Calculated properties

MnNiO2 (Cmmm), at 8 GPa by DFT-HSE06 => largest spin moment on one atom 4.390 μB
In3CuSb2Te2 (P-4m2, no. 115), -3% axial strain along [100] at fixed cross-section by PET-OMAD-S (machine-learned potential) (remark: without LO-TO splitting) => highest zone-center phonon frequency 190 cm⁻¹
SnGeSeTe (P21/m), +2% uniaxial strain along [010] by DFT (LDA) (remark: without LO-TO splitting) => highest zone-center phonon frequency 198 cm⁻¹
MoPt (P-6m2), on the lattice of MoRu by r2SCAN+SOC => computed band gap 0.00 eV
Hf4Au4InGa3 (P-43m), at 2 GPa by DFT-PBEsol => lowest optical phonon at the zone centre (negative if imaginary) 81.76 cm⁻¹
Sn2AgAu2 (P-3m1, no. 164) by AM05 => density of states within about 0.2 eV of the Fermi level 0.339 states/eV per atom
ordered Cd0.25Zn0.75Te (Pm, no. 6) by DFT-PBEsol => volume 29.4 Å³ per atom
AuCu (R-3m) by AM05 => computed band gap 0.00 eV
Bi2MgO6 (C2/m, no. 12) by DFT-HSE06 => formation energy -1.01 eV per atom
Al3N2P (P31m, no. 157) by DFT-r2SCAN (remark: without LO-TO splitting) => highest zone-center phonon frequency 727 cm⁻¹
ordered Mg0.5Cd0.25Zn0.25Se0.75S0.25 (Amm2, no. 38) by DFT-PBEsol => hole mass (harmonic mean over directions) 0.368 m_e, shear modulus (Hill average) 17.84 GPa, Young's modulus (Hill average) 48.26 GPa, highest zone-centre vibration of the computed cell 340.7 cm⁻¹, energy of mixing from Mg2CdZnSe4 and Mg2CdZnS4 in the Amm2 structure -3.244 meV/atom, Poisson's ratio (Hill average) 0.352
ordered In0.5Ga0.25Al0.25P (P3m1, no. 156), under an applied pressure of 2 GPa by r2SCAN+rVV10 => computed smallest direct gap 1.194 eV